r²SCAN+rVV10 predicts that polar orthorhombic (Pca21) ZrO2 with Ce on 12.5% of the cation sites, with the dopants filling adjacent cation planes in turn, normal to the polar phase's a axis (stress-free, Zr28Ce4O64 cell, uniform polarization reversal with the polar and spacer layers swapping roles) (remark: this method missed its lab check; real films switch at far lower fields) has an Ec,int from the path's maximum slope, forward direction of 7.3 MV/cm and an ideal coercive field from the steepest point of the switching energy profile, backward of 7.4 MV/cm.
HSE06 predicts that the point defect Co_{i} in 4H-SiC (net spin 2 μB at charge +1 and 1 μB at charge 0, in a metastable form at charge 0) (remark: one charge is never the lowest (negative U); a lower electronic state was found; one vibration describes it poorly; such values missed their lab check) has a Huang-Rhys parameter for charge state +1, from the relaxed geometry of charge state 0 of 42, an effective phonon energy ħΩ in charge state +1, along the +1/0 configuration coordinate of 25 meV, a Huang-Rhys parameter for charge state 0, from the relaxed geometry of charge state +1 of 39, an effective phonon energy ħΩ in charge state 0, along the +1/0 configuration coordinate of 22 meV and a spectral width of the emission at T = 0 K (h⁺ capture, initial q = 0) of 0.30 eV.
LAK on r²SCAN geometries predicts that an O atom (bonded to 3 In and 1 Zn; 2.94 Å from the defect) at an O vacancy holding two H (charge 0; as two H on metals; the missing O was bonded to 3 In and 1 Zn; nearest metals Zn at 1.9 Å, In at 2.2 Å, In at 2.2 Å, In at 2.3 Å and Ga at 3.1 Å) in amorphous InGaZnO4 (cooled at 3 K/ps) (remark: such values missed their lab check; a learned potential made the glass) has a ¹⁷O C_Q of 1.96 MHz.
RPBE predicts that Pd5ZnP [#123] (remark: not checked against measurements) has a spin-summed Fermi surface area of 19.4 Å⁻², a ⟨vF⟩ of 6.07 ×10⁵ m/s and a g(EF), electronic density of states per atom at the Fermi level of 0.334 states/(eV atom).
PBEsol + Landauer transport predicts that the [1-100] symmetric tilt grain boundary with boundary plane (11-24) in hcp Ti (remark: the same calculation in r2SCAN missed its lab check; the boundary changed form in its last relaxation) has a specific resistance of 6.88 fΩ m², an average electron reflection coefficient of 82.4 % and a Landauer conductance per unit area of 0.1197 ×10¹⁵ S/m².
r²SCAN with semicore states predicts that an O atom (bonded to 3 In at 2.04 to 2.23 Å) in amorphous oxide with a metal composition of In:Ga:Zn = 10:1:1 (defect-free, quenched sample 3) (remark: such values missed their lab check; a learned potential made the glass) has a ¹⁷O C_Q of -3.29 MHz.
r²SCAN+rVV10 predicts that adsorbed AlBr3 on alpha-cristobalite SiO2(101), 4.9 single SiOH/nm² (coverage 0.61 per nm², intact) has a distortion energy of the surface on adsorption of 0.47 eV, a deformation energy of the adsorbate of 0.40 eV, an adsorbate-surface interaction energy E_int at the adsorbed geometry of -2.56 eV, a nonlocal dispersion contribution to the adsorption energy of -0.28 eV, a change in zero-point energy upon adsorption of 0.02 eV and a maximum harmonic frequency of the adsorbate of 471 cm^-1.
r2SCAN gives the point defect Ru_{B} in Al7BN8 [#8] (an ordered alloy) a nearest-neighbor Ru-N distance (charge state +3) of 1.88 Å, a displacement of Ru from the lattice site in charge state +3 of 0.18 Å, a nearest-neighbor Ru-N distance (charge state +2) of 1.88 Å, a displacement of Ru from the lattice site in charge state +2 of 0.23 Å, a nearest-neighbor Ru-N distance (charge state +1) of 1.96 Å and a displacement of Ru from the lattice site in charge state +1 of 0.27 Å.
PBE0-D3(BJ)//ωB97X-D3(BJ) gives the gas-phase dissociative ionization e⁻ + GaH2(NEtMe) → GaH2⁺ + NEtMe + 2 e⁻ (remark: not checked against measurements) a thermodynamic energy threshold E_thr at 0 K of 10.30 eV.
HSE06-D3//r²SCAN+rVV10 gives SiCl4 on the hydroxylated (111) surface of cubic bixbyite In2O3, 3.4 bridging OH nm⁻² (coverage 0.56 per nm², intact) (remark: not checked against measurements; partly dissociated, with a bond stretched by over 18%; at best metastable, as a reacted form is lower in r2SCAN+rVV10; a bond of the surface opens) an Ead (negative values indicate attraction to the surface) of -1.73 eV.
r²SCAN+rVV10 predicts that Mg cluster with 3 atoms on W(110) (lowest form found, unreacted with the surface) (remark: this method missed its lab check; a much lower form may have been missed) has a cluster binding energy per atom vs. separated adatoms on the surface (positive = bound) of 0.04 eV, an E_(N−1) + E1 − EN (adsorbed clusters and isolated adatom) of 0.09 eV, a formation energy per atom relative to the bulk metal of -0.65 eV and an energy released per atom on forming the adsorbed cluster from free gas-phase atoms (positive if exothermic) of 2.47 eV.
optB88-vdW//rev-vdW-DF2 predicts that Nb(CH3)3Cl2 adspecies on the Si termination of NbSi2(10-12) (remark: the same calculation in rev-vdW-DF2 missed its lab check) has an adsorption energy, with more negative values meaning stronger binding of -1.56 eV and a ΔEf [Nb(s), CH4(g), HCl(g), H2(g) reference] of -0.56 eV.
LAK + Boltzmann transport with a constant mean free path predicts that HgTl [#221] (r2SCAN structure) (remark: the same calculation in r2SCAN missed its lab check) has an ordinary RH at 295 K (low-field limit, negative if electron-like) of -2.92 ×10⁻¹⁰ m³/C.
rev-vdW-DF2 predicts that Al-terminated RuAl(100) with one Ru atom replaced by Al at a depth of 4.3 Å has a Δz of Al from the topmost clean-surface atoms (positive outward) of -4.28 Å, a displacement Δr of Al from its nominal lattice site of 0.02 Å, a shortest distance from the Al atom to another Al atom of 2.71 Å, a nearest-neighbor Al–Ru distance of 2.85 Å, a QTAIM charge of Al of 0.68 e and a Δr_max (host atoms) of 0.17 Å.
r²SCAN+rVV10//rev-vdW-DF2 gives the reaction Rh(CH3)(PF3)2* → Rh(PF3)2* + CH3* on Rh(211) (remark: this method puts whole depositions too far uphill; the slab's lower magnetic state isn't used) a reaction energy at infinite separation of the adsorbed species of -0.65 eV.
r²SCAN+rVV10 gives Cd single atom on pristine 1H-phase MoSe2 monolayer, free-standing (at the transition state for passing through) an atom-to-midplane distance of the sheet of 0.78 Å, an atoms-in-molecules (AIM) charge on Cd of 0.51 e, a Hirshfeld atomic spin moment, Cd of 0.03 μB, a total spin moment of the cell of 0 μB, a distance of closest approach between Cd and Se atoms of 2.40 Å and a distance of closest approach between Cd and Mo atoms of 2.62 Å.